Simulation summary

According to r2SCAN, Rb<sub>4</sub>NpF<sub>10</sub> (I4/m) has a magnitude of the spin contribution to the neptunium magnetic moment in the presence of SOC of 0.93 μB. At the r2SCAN level, Co<sub>4</sub>Rh (I4/m) shows a B<sub>0</sub> of 210 GPa. According to r2SCAN, V2MoCr3 (Cmmm) has a Mo quadrupolar coupling constant C<sub>Q</sub> (absolute value) of 0.283 MHz and a highest NQR transition frequency for Mo of 0.082 MHz. At the r2SCAN+rVV10 level, C<sub>11</sub>H<sub>13</sub>NO<sub>3</sub>S (P-1) shows a computed minimum direct energy gap of 3.73 eV. According to r2SCAN, TiNiZn2 (I4/mmm) has a principal component of the electric field gradient at the titanium site of -2.23 ×10²¹ V/m², an asymmetry parameter of the electric field gradient at Ti of 0.00, a Ti quadrupolar coupling constant C<sub>Q</sub> (absolute value) of 13.3 MHz, a highest NQR transition frequency for Ti of 2.86 MHz, a principal component of the electric field gradient at the nickel site of 1.88 ×10²¹ V/m² and an asymmetry parameter of the electric field gradient at Ni of 0.00. According to r2SCAN+U, tetragonal spinel copper manganite has a ħω_p of 1.58 eV, a root-mean-square Fermi velocity of 1.87 ×10⁵ m/s, a figure of merit ρ<sub>0λ</sub> of 38.4 ×10⁻¹⁶ Ω m², a lowest Drude plasma frequency of 1.20 eV, an ω<sub>p</sub>,max of 2.14 eV and a product of bulk resistivity and mean free path (ρ<sub>0λ</sub>) along the optimal axis of 21.7 ×10⁻¹⁶ Ω m². At the r2SCAN level, Mg<sub>3</sub>Pd<sub>4</sub>Au (Pmmm) shows a DOS at E<sub>F</sub> with SOC of 0.22 per eV per atom. At the r2SCAN+rVV10 level, CaGa<sub>2</sub>Cl<sub>8</sub> (C2/m) shows an electron effective mass for density of states calculations of 0.61 m₀, an effective conduction band density of states (300 K) of 1.2e+19 cm^-3, an energy distance from the lowest conduction band to the next of 0.68 eV, a hole effective mass m<sub>p</sub>* of 6.1 m₀, a hole DOS mass m<sub>dh</sub> of 9.0 m₀ and an effective density of states for holes at room temperature of 6.8e+20 cm^-3. At the r2SCAN level, HfZrPdZn (P4mm) shows a magnitude of the spin contribution to the zirconium magnetic moment in the presence of SOC of 0.20 μB. According to r2SCAN, RbMnAtO<sub>6</sub> (P312) has an effective mass of electrons of 1.60 m₀. At the HSE06 level, BaSrCa2Te4 (P2/m) shows a computed minimum direct energy gap of 2.24 eV, a computed fundamental gap including spin–orbit effects of 1.94 eV and a computed lowest direct bandgap including spin-orbit interaction of 1.96 eV. According to r2SCAN, YGa<sub>2</sub>Si (P4/mmm) has a width of the photon-energy range with hyperbolic dispersion of 0.00 eV and a ⟨ε<sub>2</sub>^inter⟩ (800–2500 nm) of 50. At the r2SCAN level, BaRh<sub>3</sub>Ga<sub>2</sub> (P6/mmm) shows a reflectivity (450 nm) of 50 %, a reflectivity (550 nm) of 55 %, a reflectivity (633 nm) of 52 % and a reflectivity (650 nm) of 54 %. According to r2SCAN, Cr<sub>3</sub>S<sub>4</sub> (Fd-3m) has a λ<sub>dip</sub> (reflectance) of 460 nm and a reflectivity at the dip of 21 %. At the r2SCAN+U+rVV10 level, MoS2Br12 (C2/m) shows an E<sub>f</sub> of -0.22 eV per atom. According to r2SCAN+rVV10, SrCu<sub>2</sub>Sb<sub>2</sub>O<sub>4</sub>Se<sub>2</sub> (I4/mmm) has an ε′(633 nm) of 2.3 and an imaginary part of the dielectric function at 633 nm of 1.0. At the r2SCAN level, MgHfPt<sub>4</sub>Si<sub>2</sub> (Amm2) shows a DOS at E<sub>F</sub> with SOC of 0.23 per eV per atom and a cohesive energy with SOC of 5.63 eV per atom. According to r2SCAN, BiNpPuO<sub>2</sub> (Cmcm) has a shortest Np–O bond length of 2.33 Å, a shortest Pu–O bond length of 2.33 Å and a shortest Bi–Pu bond length of 3.51 Å. At the r2SCAN level, La<sub>2</sub>Rh<sub>2</sub>Ge (C2/c) shows a mean Bader charge on lanthanum atoms of 1.36 e, a mean Bader charge on rhodium atoms of -1.08 e and a mean Bader charge on germanium atoms of -0.55 e. According to r2SCAN, Sc<sub>5</sub>Bi<sub>3</sub>S (P6<sub>3</sub>/mcm) has a ⟨V<sub>Bader</sub>⟩(Sc) of 13.0 Å3, a ⟨V<sub>Bader</sub>⟩(Bi) of 38.2 Å3 and a ⟨V<sub>Bader</sub>⟩(S) of 23.0 Å3. According to r2SCAN, the 151Eu Mössbauer resonance in EuTl<sub>3</sub> (P6<sub>3</sub>/mmc) has a europium isomer shift referenced to EuF<sub>3</sub> of -10.7 mm/s, a Mössbauer quadrupole coupling of europium of 3.40 mm/s, a principal component of the electric field gradient at the europium site of 2.70 ×10²¹ V/m² and an asymmetry parameter of the electric field gradient at Eu of 0.15. At the r2SCAN+rVV10 level, La<sub>3</sub>AlVSe<sub>7</sub> (P6<sub>3</sub>) shows a volume per atom of 25.5 A^3/atom. According to r2SCAN, Cu<sub>2</sub>ZnInSe<sub>4</sub> (I-42m) has an In 5p electron count per atom (filled states) of 1.6, a Se 4p electron count per atom (filled states) of 4.8 and a barycentre of the filled part of the Se 4p band referenced to the Fermi energy of -3.07 eV. According to r2SCAN, BaIr<sub>4</sub>Ge<sub>6</sub> (I-42m) has an unscreened Drude ħω_p of 2.83 eV, a minimum principal-axis bare plasma energy ħω_p,min of 0.98 eV, a lowest volume plasmon energy E<sub>p</sub> of 17.24 eV, a solar absorptance of an opaque sample of 55 %, a light transmittance τ<sub>v</sub> of a 10 nm layer of 24 % and a width of the photon-energy range with hyperbolic dispersion of 0.15 eV. According to r2SCAN, CsBe<sub>4</sub>(BO<sub>3</sub>)<sub>3</sub> (Pnma) has a bulk modulus divided by modulus of rigidity of 1.57, a longitudinal wave velocity of 6.95 km/s, a transverse elastic wave velocity v<sub>t</sub> of 4.08 km/s, a mean acoustic wave velocity of 4.52 km/s, a θ<sub>Debye</sub> of 611 K and a minimum lattice thermal conductivity κ<sub>min</sub> of 1.7 W m-1 K-1. According to r2SCAN, Mg<sub>12</sub>In<sub>3</sub>Bi (P4/mmm) has an unscreened Drude ħω_p of 6.63 eV, a minimum principal-axis bare plasma energy ħω_p,min of 5.78 eV, a lowest volume plasmon energy E<sub>p</sub> of 11.58 eV, a plasmonic figure of merit −ε′/ε″ at 633 nm of 1.2, a solar absorptance of an opaque sample of 20 % and a light transmittance τ<sub>v</sub> of a 10 nm layer of 17 %. At the r2SCAN level, La<sub>3</sub>RhCu (P2<sub>1</sub>/c) shows a worst-axis ρ<sub>0λ</sub> of 42.1 ×10⁻¹⁶ Ω m². According to r2SCAN, Pt<sub>2</sub>NiIn (P4/mmm) has a principal component of the electric field gradient at the nickel site of 2.53 ×10²¹ V/m², an asymmetry parameter of the electric field gradient at Ni of 0.00, a Ni quadrupolar coupling constant C<sub>Q</sub> (absolute value) of 9.92 MHz, a highest NQR transition frequency for Ni of 4.96 MHz, a principal component of the electric field gradient at the indium site of -2.59 ×10²¹ V/m² and an asymmetry parameter of the electric field gradient at In of 0.00. According to r2SCAN+U, Mn<sub>2</sub>TiSnO<sub>6</sub> (R3) has a bulk modulus divided by modulus of rigidity of 2.19, a longitudinal wave velocity of 7.37 km/s, a transverse elastic wave velocity v<sub>t</sub> of 3.93 km/s, a mean acoustic wave velocity of 4.39 km/s, a θ<sub>Debye</sub> of 583 K and a minimum lattice thermal conductivity κ<sub>min</sub> of 1.7 W m-1 K-1. At the r2SCAN level, HoRhSn (P-62m) shows a Ho 5d contribution to N(E<sub>F</sub>) in states per eV per Ho atom of 0.50, a Rh 4d contribution to N(E<sub>F</sub>) in states per eV per Rh atom of 0.48, a Sn 5s contribution to N(E<sub>F</sub>) in states per eV per Sn atom of 0.015 and a Sn 5p contribution to N(E<sub>F</sub>) in states per eV per Sn atom of 0.52. According to r2SCAN+rVV10, Li<sub>2</sub>ScNpCl<sub>8</sub> (P2/m) has an electron effective mass for density of states calculations of 2.9 m₀, an effective conduction band density of states (300 K) of 1.3e+20 cm^-3, an energy of the next same-spin conduction band above the lowest conduction band of 0.38 eV, a separation between the spin-up and spin-down conduction band minima of 0.17 eV, a hole effective mass m<sub>p</sub>* of 4.9 m₀ and a hole DOS mass m<sub>dh</sub> of 6.5 m₀. According to r2SCAN, BaAuAl<sub>3</sub> (Cmcm) has a ⟨V<sub>Bader</sub>⟩(Ba) of 25.6 Å3, a ⟨V<sub>Bader</sub>⟩(Au) of 35.0 Å3 and a ⟨V<sub>Bader</sub>⟩(Al) of 17.9 Å3.